Within PBEsol, a vacant Mo site on the (310) facet of bcc Mo (ideal bulk termination) (remark: the same calculation in r2SCAN missed its lab check on pure metals' adatoms) is found to have a hopping barrier along [001] of 1.76 eV, an E$_f$ + E$_m$ for diffusion parallel to [001] of 2.13 eV, a diffusion barrier E$_m$ perpendicular to [001] of 2.21 eV and a total diffusion barrier perpendicular to [001] (formation energy plus migration barrier) of 2.59 eV.
the gas-phase dissociative electron attachment e⁻ + GeMe2(OH)2 → GeMe(OH)2 + CH3⁻ was studied in PBE0-D3(BJ)//ωB97X-D3(BJ) (remark: not checked against measurements), where its thermochemical threshold E$_{th}$(0 K) equals 3.39 eV.
Sn$_{\mathrm{Al}}$ in rhombohedral LaAlO$_3$ [R$\bar{3}$c] (charge +1, atom: Al with 6 O at 1.90 to 1.91 Å, 5.4 Å from the defect) was studied in r²SCAN, where its ground-state Bader charge of Al equals 2.52 e and its change in Al Bader charge relative to the perfect crystal equals 0.00 e.
Within HSE06 ΔSCF on r²SCAN+rVV10 geometries, a C atom (in C3H7Cl2Si; bonded to 3 H and C) of reacted Si(nPr)Cl3 (split into C3H7Cl2Si (on O) and Cl (on Hf)) on amorphous HfO$_2$ surface with OH at an areal density of 6.7 nm⁻² (0.84 nm⁻² coverage) (remark: not checked against measurements; one small patch, and a learned potential made the glass; other products may be lower) is found to have a core-level C 1s binding-energy shift (relative to C bonded to 3 H and C in gaseous Si(nPr)Cl3) of -1.26 eV.